DFT results

Ca3In2Si4 [C2/m] / DFT (r2SCAN) / electrons per atom (filled shells, In 5s) 1.1 / band centre from the Fermi level (filled shells, In 5s) -6.52 eV / electrons per atom (filled shells, In 5p) 2.2 / band centre from the Fermi level (filled shells, In 5p) -4.14 eV / electrons per atom (filled shells, Si 3p) 3.4 / band centre from the Fermi level (filled shells, Si 3p) -2.81 eV
tetragonal ZnBeO2 [No. 122] / DFT (r2SCAN) / electrons per atom (filled shells, Zn 3d) 9.9 / band centre from the valence band top (filled shells, Zn 3d) -4.44 eV / electrons per atom (filled shells, O 2p) 5.2 / band centre from the valence band top (filled shells, O 2p) -2.83 eV
triclinic KCu2AsS3 [No. 2] / DFT (r2SCAN) / electrons per atom (filled shells, K 3p) 6.0 / band centre from the valence band top (filled shells, K 3p) -14.51 eV / electrons per atom (filled shells, Cu 3d) 9.7 / band centre from the valence band top (filled shells, Cu 3d) -2.07 eV / electrons per atom (filled shells, As 4s) 1.8 / band centre from the valence band top (filled shells, As 4s) -11.31 eV
FrSnAs [P63mc] / r²SCAN+rVV10 / electrons per atom (filled shells, As 4p) 3.8 / band centre from the valence band top (filled shells, As 4p) -2.70 eV
tetragonal CoPdSb [No. 129] / DFT (r2SCAN) / electrons per atom (filled shells, Co 3d) 8.1 / band centre from the Fermi level (filled shells, Co 3d) -1.47 eV / electrons per atom (filled shells, Pd 4d) 9.4 / band centre from the Fermi level (filled shells, Pd 4d) -3.17 eV / electrons per atom (filled shells, Sb 5s) 1.6 / band centre from the Fermi level (filled shells, Sb 5s) -10.40 eV
triclinic C38H30Ge2O2Pt [No. 2] / r²SCAN+rVV10 / electrons per atom (filled shells, Pt 5d) 8.7 / band centre from the valence band top (filled shells, Pt 5d) -3.28 eV / electrons per atom (filled shells, Ge 4s) 1.1 / band centre from the valence band top (filled shells, Ge 4s) -8.25 eV / electrons per atom (filled shells, Ge 4p) 2.1 / band centre from the valence band top (filled shells, Ge 4p) -2.77 eV
trigonal K3CaZn2F9 [No. 164] / DFT (r2SCAN) / electrons per atom (filled shells, K 3p) 6.0 / band centre from the valence band top (filled shells, K 3p) -10.86 eV / electrons per atom (filled shells, Zn 3d) 10 / band centre from the valence band top (filled shells, Zn 3d) -2.84 eV / electrons per atom (filled shells, F 2p) 5.8 / band centre from the valence band top (filled shells, F 2p) -2.31 eV
tetragonal Ir4Zn2SnGe [No. 123] / DFT (r2SCAN) / electrons per atom (filled shells, Ir 5d) 8.3 / band centre from the Fermi level (filled shells, Ir 5d) -2.99 eV / electrons per atom (filled shells, Zn 3d) 10 / band centre from the Fermi level (filled shells, Zn 3d) -7.62 eV / electrons per atom (filled shells, Sn 5s) 1.3 / band centre from the Fermi level (filled shells, Sn 5s) -9.21 eV